Calculated properties

crystal, symmetry, method, remark, result
KAuTe, P63/mmc, PBEsol0, doubtful, calculated smallest direct gap 0.510 eV
CdPbP₂, I4̄2d, r²SCAN, -, lowest Γ-point phonon frequency excluding acoustic modes (imaginary reported as negative) 50.07 cm-1; average lattice thermal conductivity at 300 K 16.34 W/m·K; basal-plane (⊥ c) lattice thermal conductivity at T = 300 K 15.87 W/m·K; c-axis κ_lat at 300 K 17.30 W/m·K; directionally averaged lattice thermal conductivity at 300 K without isotope scattering 16.72 W/m·K